Simulation summary

Task: estimate the r²SCAN result for MnFe (Imma).
Answer: manganese 3d density of states at the Fermi energy per eV per manganese atom 0.27 and iron 3d density of states at the Fermi energy per eV per iron atom 0.48

Q: What does r²SCAN give for Ti6Mn5Ga (Immm)?
A: The titanium 3d density of states at the Fermi energy per eV per titanium atom is 0.79, the manganese 3d density of states at the Fermi energy per eV per manganese atom is 0.86, the gallium 4s density of states at the Fermi energy per eV per gallium atom is 0.051 and the gallium 4p density of states at the Fermi energy per eV per gallium atom is 0.29.

Task: estimate the r²SCAN result for VMoIrPt (Pmmm).
Answer: vanadium 3d density of states at the Fermi energy per eV per vanadium atom 0.73, molybdenum 4d density of states at the Fermi energy per eV per molybdenum atom 0.65, iridium 5d density of states at the Fermi energy per eV per iridium atom 0.28 and platinum 5d density of states at the Fermi energy per eV per platinum atom 0.20

Task: estimate the r²SCAN result for Nb6VPd (I4/mmm).
Answer: niobium 4d density of states at the Fermi energy per eV per niobium atom 0.76, vanadium 3d density of states at the Fermi energy per eV per vanadium atom 1.19 and palladium 4d density of states at the Fermi energy per eV per palladium atom 0.33

Q: What does r²SCAN give for Sr3Ag7Ga2 (R-3m)?
A: The strontium 4d density of states at the Fermi energy per eV per strontium atom is 0.88, the silver 4d density of states at the Fermi energy per eV per silver atom is 0.063, the gallium 4s density of states at the Fermi energy per eV per gallium atom is 0.092 and the gallium 4p density of states at the Fermi energy per eV per gallium atom is 0.51.

Task: estimate the r²SCAN result for Mg6ZnBi (Amm2).
Answer: zinc 3d density of states at the Fermi energy per eV per zinc atom 0.006, bismuth 6s density of states at the Fermi energy per eV per bismuth atom 0.025 and bismuth 6p density of states at the Fermi energy per eV per bismuth atom 0.31

Task: estimate the r²SCAN result for CuVTe2 (P21/m).
Answer: copper 3d density of states at the Fermi energy per eV per copper atom 0.023, vanadium 3d density of states at the Fermi energy per eV per vanadium atom 0.36, tellurium 5s density of states at the Fermi energy per eV per tellurium atom 0.006 and tellurium 5p density of states at the Fermi energy per eV per tellurium atom 0.064

Task: estimate the r²SCAN result for Mg2Cu2In (P4/mbm).
Answer: copper 3d density of states at the Fermi energy per eV per copper atom 0.049, indium 5s density of states at the Fermi energy per eV per indium atom 0.069 and indium 5p density of states at the Fermi energy per eV per indium atom 0.44

Task: estimate the r²SCAN result for TiTaGaC (P6_3mc).
Answer: titanium 3d density of states at the Fermi energy per eV per titanium atom 0.54, tantalum 5d density of states at the Fermi energy per eV per tantalum atom 0.38, gallium 4s density of states at the Fermi energy per eV per gallium atom 0.006, gallium 4p density of states at the Fermi energy per eV per gallium atom 0.12 and carbon 2p density of states at the Fermi energy per eV per carbon atom 0.030

Task: estimate the r²SCAN result for Cs3AgCd2F9 (P-3m1).
Answer: silver 4d density of states at the Fermi energy per eV per silver atom 1.59, cadmium 4d density of states at the Fermi energy per eV per cadmium atom 0.038 and fluorine 2p density of states at the Fermi energy per eV per fluorine atom 0.13

Task: estimate the r²SCAN result for Mn2Pt9As (P4/mmm).
Answer: manganese 3d density of states at the Fermi energy per eV per manganese atom 0.18, platinum 5d density of states at the Fermi energy per eV per platinum atom 0.72, arsenic 4s density of states at the Fermi energy per eV per arsenic atom 0.016 and arsenic 4p density of states at the Fermi energy per eV per arsenic atom 0.22

Task: estimate the r²SCAN result for Sr3Zn9Ga2 (Immm).
Answer: strontium 4d density of states at the Fermi energy per eV per strontium atom 0.72, zinc 3d density of states at the Fermi energy per eV per zinc atom 0.008, gallium 4s density of states at the Fermi energy per eV per gallium atom 0.041 and gallium 4p density of states at the Fermi energy per eV per gallium atom 0.46